DFT results

formula; case; theory; r(Hf-N), bond formed, in the product geometry [Å]
β-Si3N4 (0001) surface with NH2 and NH densities of 6.0 and 6.0 nm⁻², respectively; "reaction N-Hf(NEtMe)3* + NH3 + NH3 → N-Hf(NH2)(NEtMe)2* + HNEtMe + NH3 (co-reactant's ligand exchange; following N-H* + Hf(NEtMe)4 → N-Hf(NEtMe)3* + HNEtMe; the grafted Hf is bonded to one NH and one NH2 of the surface), cell cross-section 1.50 nm² parallel to the surface"; r²SCAN+rVV10; 2.03